Calculated properties

crystal	case	theory	remark	result
slab of Si(110) whose top-layer atoms are each capped with one H	etch step (*Si)SiCl3 + HCl(g) → *SiH + SiCl4(g) (HCl breaking the last Si-Si back bond; once the site has reacted with 2 HCl), cell area 1.25 nm²	r²SCAN+rVV10	may include the relief of strain in an etched pit	change in perpendicular dipole moment per cell from the starting surface to the end of the step (positive towards the vacuum, any evolved gas removed) 0.34 e Å
slab of Ge(111) whose top-layer atoms are each capped with one H	etch step (*Ge)GeH3 + H(g) → *Ge• + GeH4(g) (H• breaking the last Ge-Ge back bond; once the site has reacted with 2 H2), cell area 1.25 nm²	r²SCAN+rVV10	may include the relief of strain in an etched pit	change in perpendicular dipole moment per cell from the starting surface to the end of the step (positive towards the vacuum, any evolved gas removed) 0.03 e Å
α-cristobalite SiO2(101) with 4.9 single silanols per nm²	etch step (*O)2SiF2 + CH2F2(g) → (*O)SiF3 + *OCH2F (CH2F2 breaking the Si-O back bond; once the site has reacted with 1 HF), 1.63 nm² cell	r²SCAN+rVV10	-	Δμ_z per cell (surface with adsorbed products − initial surface, z pointing out of the surface) 0.02 e Å
a-Si₃N₄ (4.3 F nm⁻², 4.3 NH nm⁻²)	etch step (*N)2SiF2 + CH3F(g) → (*N)SiF3 + *N(CH3) (CH3F breaking the Si-N back bond; once the site has reacted with 1 HF), 1.16 nm² slab cell, reaction at the Si with starting bonds of 1.58 and 1.58 Å to F and 1.72 and 1.74 Å to N, of which the 1.72 Å one is cleaved	r²SCAN+rVV10	its edge-sharing tetrahedra may be unusually reactive; one patch of a glass that a learned potential made; one site of one small amorphous model; the surface is metastable, as it has a lower form	Δμ_z per cell (surface with adsorbed products − initial surface, z pointing out of the surface) 0.15 e Å
AlN(10-10), with one F on each top Al and one H on each top N	etch step *AlF + *N + HF(g) + H2O(g) → *AlF-F + *N-H + H2O(g) (HF splitting its H-F bond over AlF and N, with H2O as the proton's relay), 0.93 nm² cell	r²SCAN+rVV10	-	change in perpendicular dipole moment per cell from the starting surface to the end of the step (positive towards the vacuum, any evolved gas removed) -0.08 e Å
Si0.5Ge0.5(100)-(2×1), with one H on each dimer atom	etch step (*Ge)2(*SiH)GeH + Cl(g) → (*Ge)2(*SiH)Ge• + HCl(g) (Cl• taking H), 1.22 nm² cell	r²SCAN+rVV10	one random arrangement of the alloy	change in perpendicular dipole moment per cell from the starting surface to the end of the step (positive towards the vacuum, any evolved gas removed) -0.02 e Å
bare amorphous HfO2	reaction Hf(NMe2)4 → Hf(NMe2)3* + NMe2* (dissociative adsorption), 1.19 nm² cell	r²SCAN+rVV10	one patch of a glass that a learned potential made; the saddle covers only a later part of the step; the saddle may be that of another motion	change in outward dipole moment per cell from the initial surface to the transition state 0.85 e Å